O-deficient site (V_O) with added H close to the a-Al₂O₃/a-InGaZnO₄ interface, 0.6 Å into the amorphous Al2O3 from interface 1 by r2SCAN (remark: one site in one model; one charge is only metastable; the passivant doesn't stay bonded at the defect; its depth differs with its charge; the same calculation in HSE06 missed its lab check) -> transition level above valence band of amorphous InGaZnO4 (+3/+1) 2.46 eV
missing O atom near the interface of amorphous SiO₂ with amorphous InGaZnO₄, atomistic model 2, 1.3 Å into the amorphous InGaZnO4 from interface 2 by HISS (remark: one site in one model; the glass itself may hold the carrier; a lower structure may be missing; the same calculation in HSE06 missed its lab check) -> transition level above valence band of amorphous InGaZnO4 (+2/0) 3.33 eV
O vacancy with 2 Y occupying the place of 2 neighboring Hf in the interfacial region of amorphous HfO₂ on amorphous InGaZnO₄, 0.0 Å into the amorphous HfO2 from interface 1 by r2SCAN (remark: one site in one model; one charge is only metastable; includes a wider rearrangement of the stack; the same calculation in HSE06 missed its lab check) -> transition level above valence band of amorphous InGaZnO4 (-1/-2) 1.76 eV